{"formula": "hexagonal La6CuAuAl6Si4", "sg": "#189", "xc": "PET-OMat-S (machine-learned potential)", "compression modulus [GPa]": 72}
{"formula": "pseudobrookite-type magnesium dititanate", "case": "Ge-for-Mg substitution, sublattice concentration 1/6", "xc": "GFN1-xTB (tight binding)", "calculated HOMO-LUMO gap [eV]": 1.170}
{"formula": "RbK2SbBr6", "sg": "R3", "case": "neutral Rb vacancy, 40-atom cell", "xc": "GGA-PBEsol", "net magnetic moment of the simulation cell (spin only) [μ_B]": 0.977, "maximum site-projected spin moment [μ_B]": 0.056}
{"formula": "WC-type MoN", "sg": "P-6m2", "case": "Sc substituting for Mo, 5.56% Sc", "xc": "GGA-PBEsol", "electronic density of states near the Fermi level (within about 0.4 eV) [states/eV per atom]": 0.507}
{"formula": "monoclinic InGa4AlSb6", "sg": "#3", "xc": "MS-PBEl", "calculated width of the largest electronic gap close to EF [eV]": 0.222, "calculated HOMO-LUMO gap [eV]": 0.222}
{"formula": "tetragonal Ti5Co3Al2", "sg": "#123", "xc": "r²SCAN", "atomic volume [Å³ per atom]": 14.5}
{"formula": "tetragonal Rh3NiGa2", "sg": "#123", "case": "(110) slab, t_film = 6.3 Å", "xc": "HSE", "net magnetization [μB/atom]": 0.34}
{"formula": "monoclinic SrGeN2", "sg": "#14", "case": "neutral Sr vacancy, 32-atom host supercell", "xc": "GGA-PBEsol", "net magnetic moment of the simulation cell (spin only) [μ_B]": 2, "maximum site-projected spin moment [μ_B]": 0.411}
{"formula": "wolframite-type scandium tantalate", "sg": "#13", "case": "Pt-for-Sc substitution, doped with 25% platinum", "xc": "HSE", "a [Å]": 4.789, "unit cell dimension b [Å]": 5.722, "c-axis lattice parameter [Å]": 5.100, "mean distance between the dopant and its 6 nearest neighbours [Å]": 2.109, "volumetric strain based on volume per atom [%]": 0.188}
{"formula": "trigonal Mg2CdHf3N6", "sg": "#157", "xc": "GGA-PBEsol", "conduction-band effective mass [m_e]": 0.74}
{"formula": "tetragonal ordered BeSe0.25Te0.75", "sg": "#115", "case": "P-for-Te substitution (site 1 of 2), sublattice concentration 1/24", "xc": "r²SCAN", "a [Å]": 3.900, "c-axis lattice parameter [Å]": 11.02, "mean distance between the dopant and its 4 nearest neighbours [Å]": 2.143, "volumetric strain based on volume per atom [%]": -1.292}
{"formula": "rhombohedral VMn3Te8", "sg": "#166", "xc": "PBEsol+DMFT", "largest long-lived d-shell local moment in the paramagnetic state [μ_B]": 3.260, "maximum instantaneous local moment of a d shell [μ_B]": 3.463}
{"formula": "monoclinic lead hafnate", "sg": "#12", "case": "(110) slab, t_film = 7.5 Å", "xc": "r²SCAN", "surface energy per unit area [J/m^2]": 0.58}
{"formula": "hexagonal Hf3RhCoCuAl3", "sg": "#174", "case": "neutral antisite Cu on the Hf sublattice, 27-atom host supercell", "xc": "WC", "electronic density of states near the Fermi level (within about 0.4 eV) [states/eV per atom]": 0.498}
{"formula": "TaVFe4", "sg": "F-43m", "xc": "PBEsol+SOC", "remark": "doubtful: the result may owe much to the strain of another method's geometry", "maximum site-projected spin moment [μ_B]": 1.625}
{"formula": "NbRu2Al", "sg": "P4/mmm", "case": "(110) surface, 6.5 Å film", "xc": "GGA-PBEsol", "calculated band gap [eV]": 0.00}